Calculations on La3In on β-Ga2O3(001) with r²SCAN with HSE06 band edges (remark: this method failed its lab check) yield a φ_Bn of 0.04 eV and a φ_Bp of 4.15 eV.
Calculations on the Pt7Cu/AlSb (110) interface with r²SCAN with HSE06 band edges (remark: this method failed its lab check) yield a φ_Bn of 0.95 eV and a φ_Bp of 0.62 eV.
Calculations on cubic HfN (100) deposited on GaSe (0001) (P-6m2) with r²SCAN+rVV10 with HSE06 band edges (remark: this method failed a lab check: a barrier's change between two metals on one substrate) yield a φ_Bn of 0.58 eV and a φ_Bp of 1.20 eV.
With r²SCAN+rVV10 with HSE06 band edges, we obtain for cubic HfC (100) deposited on rhombohedral NaTmS2 (0001) (remark: this method failed a lab check: a barrier's change between two metals on one substrate; 4f levels left out) a φ_Bn of 2.53 eV and a φ_Bp of 0.64 eV.
With r²SCAN with HSE06 band edges, we obtain for the Ti3Rh5/3C-SiC (100) interface (remark: this method failed its lab check) a φ_Bn of 0.82 eV and a φ_Bp of 1.40 eV.
With r²SCAN with hybrid band edges, we obtain for a-AlTaO4 on Si3Ge (remark: a learned potential made the glass; this method failed its lab check) a conduction-band edge of AlTaO4 above that of Si3Ge of 1.028 eV and a valence-band edge of Si3Ge above that of AlTaO4 of 4.418 eV.
Calculations on ScIn3 on Ga2AsSb(001) with r²SCAN with HSE06 band edges (remark: this method failed its lab check) yield a φ_Bn of -0.18 eV and a φ_Bp of 0.59 eV.
Calculations on Ni(001) on HfSiO4(101) (zircon structure) with r²SCAN+rVV10 with HSE06 band edges yield a φ_Bn of 3.52 eV.
With r²SCAN with HSE06 band edges, we obtain for the LaIr2/6H-SiC (000-1) interface (remark: this method failed its lab check) a φ_Bn of 1.06 eV and a φ_Bp of 1.85 eV.
Calculations on Ni(001) on GeO2(0001) (quartz structure) with r²SCAN+rVV10 with HSE06 band edges yield a φ_Bn of 1.70 eV.
Calculations on monolayer arsenene on Ag(110) with r²SCAN+rVV10 with HSE06 band edges (remark: this method failed a lab check: a barrier's change between two contacts, against spectra) yield a φ_Bn of 0.519 eV and a φ_Bp of 1.585 eV.
Calculations on Y3Ge5 on H-terminated diamond(111) with r²SCAN with HSE06 band edges (remark: this method failed its lab check) yield a φ_Bn of 4.18 eV and a φ_Bp of 1.11 eV.
With HSE06 hybrid DFT, we obtain for Ga substituting for Si at the NiSi(101)/Si(111) interface (sheet concentration of 1.95×10¹⁴ atoms/cm²) (remark: an idealized interface; the same calculation in r2SCAN failed its lab check) an electron barrier height of 0.66 eV and a hole Schottky barrier height of 0.50 eV.
With r²SCAN with HSE06 band edges, we obtain for the TaPd2/AlGaN2 (0001) interface (remark: this method failed its lab check) a φ_Bn of 1.06 eV and a φ_Bp of 3.12 eV.
With r²SCAN+rVV10 with HSE06 band edges, we obtain for orthorhombic ZrSi2 (010) deposited on hexagonal MoTe2 (0001) (remark: this method failed a lab check: a barrier's change between two metals on one substrate) a φ_Bn of 0.27 eV and a φ_Bp of 0.94 eV.
With r²SCAN with HSE06 band edges, we obtain for the IrGa/GaN (000-1) interface (remark: this method failed its lab check) a φ_Bn of 1.21 eV and a φ_Bp of 1.94 eV.
With r²SCAN+rVV10 with HSE06 band edges, we obtain for P6/mmm HfB2(11-20) on I-42m Cu2ZnGeSe4(001) (remark: this method failed a lab check: a barrier's change between two metals on one substrate) a φ_Bn of 0.37 eV and a φ_Bp of 0.42 eV.
With r²SCAN+rVV10 with HSE06 band edges, we obtain for Cu3Au (111)/AlF3 (01−12) (rhombohedral trifluoride structure) a φ_Bn of 2.09 eV.
With r²SCAN with HSE06 band edges, we obtain for Pb on CdZnTe2(001) (remark: this method failed a lab check: a barrier's change between two contacts on one III–V crystal; this method failed a lab check: a barrier's change between two nitrides or other such compounds on Si or Ge) a φ_Bn of 0.67 eV and a φ_Bp of 0.81 eV.
Calculations on the Ti/c-BN (001) interface with r²SCAN with HSE06 band edges (remark: this method failed its lab check) yield a φ_Bn of 3.39 eV and a φ_Bp of 2.39 eV.
Calculations on Si→B substitution at the NiSi2(001)/Si(001) junction interface (sheet concentration of 1.69×10¹⁴ atoms/cm²) with HSE06 hybrid DFT (remark: a nearly equal site gives another shift; an idealized interface; the same calculation in r2SCAN failed its lab check) yield an electron barrier height of 0.72 eV and a hole Schottky barrier height of 0.43 eV.
With r²SCAN+rVV10 with HSE06 band edges, we obtain for an Ag (111) contact to 1L-WSe2 (remark: this method failed a lab check: a barrier's change between two contacts, against spectra) a φ_Bn of 0.518 eV and a φ_Bp of 1.232 eV.
Calculations on Sc3In on 3C-SiC(001) with r²SCAN with HSE06 band edges (remark: this method failed its lab check) yield a φ_Bn of 0.26 eV and a φ_Bp of 1.96 eV.
Calculations on cubic LuS (100) deposited on tetragonal TaBO4 (110) with r²SCAN+rVV10 with HSE06 band edges (remark: this method failed a lab check: a barrier's change between two metals on one substrate) yield a φ_Bn of 0.68 eV and a φ_Bp of 4.62 eV.
With r²SCAN with HSE06 band edges, we obtain for the TiSi2/Si (111) interface, with Pt segregated at the interface (remark: this method failed its lab check) a φ_Bn of 0.55 eV and a φ_Bp of 0.57 eV.
With r²SCAN+rVV10 with HSE06 band edges, we obtain for rhombohedral PdCoO2 (01-12) deposited on orthorhombic SrBi2Ta2O9 (110) (remark: this method failed a lab check: a barrier's change between two metals on one substrate) a φ_Bn of 0.80 eV and a φ_Bp of 2.94 eV.
Calculations on TaN (10-10) (P-6m2) deposited on hexagonal SrAs (10-10) with r²SCAN+rVV10 with HSE06 band edges (remark: this method failed a lab check: a barrier's change between two metals on one substrate) yield a φ_Bn of 0.09 eV and a φ_Bp of 0.48 eV.
Calculations on Fd-3m HfW2(111) on P-3m1 CaMg2Sb2(0001) with r²SCAN+rVV10 with HSE06 band edges (remark: this method failed a lab check: a barrier's change between two metals on one substrate) yield a φ_Bn of 0.13 eV and a φ_Bp of 1.05 eV.
Calculations on the Nb2Se3/β-Ga2O3 (100) interface with r²SCAN with HSE06 band edges (remark: this method failed its lab check) yield a φ_Bn of 1.74 eV and a φ_Bp of 2.44 eV.
Calculations on Fm-3m ScAs(100) on I4/mcm AgAuF4(100) with r²SCAN+rVV10 with HSE06 band edges (remark: this method failed a lab check: a barrier's change between two metals on one substrate) yield a φ_Bn of 1.52 eV and a φ_Bp of 0.78 eV.
With r²SCAN+rVV10 with HSE06 band edges, we obtain for cubic YB6 (111) deposited on trigonal CaSb2O6 (11-20) (remark: this method failed a lab check: a barrier's change between two metals on one substrate) a φ_Bn of 1.54 eV and a φ_Bp of 3.26 eV.
Calculations on a Ti (10-11) contact to 1L-WSe2 with r²SCAN+rVV10 with HSE06 band edges (remark: this method failed a lab check: a barrier's change between two contacts, against spectra) yield a φ_Bn of 0.762 eV and a φ_Bp of 0.987 eV.